Calculated properties

cubic TiRh<sub>2</sub>Al (#225) by PBEsol -> lowest optical phonon frequency at Γ (imaginary shown as negative) 155.8 cm-1
tetragonal Cd<sub>2</sub>Zn<sub>3</sub>Se<sub>5</sub> (#119) by r2SCAN -> lowest optical phonon frequency at Γ (imaginary shown as negative) 37.66 cm-1, directionally averaged lattice thermal conductivity κ<sub>L</sub> at 300 K 6.372 W/(m·K), lattice contribution to the thermal conductivity normal to the c axis at 300 K 7.172 W/(m·K), directionally averaged lattice thermal conductivity at 300 K without isotope scattering 6.524 W/(m·K)